vdW-DF3-opt2 predicts that the (010) surface of Al5NAs4 (space group Cm) (5.8 Å film) (remark: doubtful: it includes the strain energy of another functional's geometry) has an E_surf of 0.9 J m⁻².

r²SCAN predicts that CaMgAgInSe4 (space group I-4, tetragonal) has a formation energy from the elements of -1.1 eV/atom.

GGA-PBEsol gives AlGa3P2As2 (space group P-1, triclinic) a volume per atom of 22 Å³/atom.

r²SCAN predicts that the (100) surface of Rb2NbO3F (space group I4mm) (10.0 Å film) has an ionization energy of 3.8 eV.